Within r²SCAN+rVV10, RbTmS2 [R-3m] is found to have a hole mass (in the ab plane) of 0.60 m_e and a hole mass (along c) of 4.6 m_e. Dy5Pd2In4 [#55] was studied in r²SCAN, where its mean Bader basin volume (Dy) equals 18.5 Å³, its mean Bader basin volume (Pd) equals 25.0 Å³ and its mean Bader basin volume (In) equals 30.6 Å³. Mn6CoRh [#123] was studied in r²SCAN, where its permittivity at 633 nm (ε1) equals 1.3 and its permittivity at 633 nm (ε2) equals 34. Within r²SCAN+rVV10, KLiZrCl6 [#163] is found to have a mean electron effective mass of 21.00 m_e.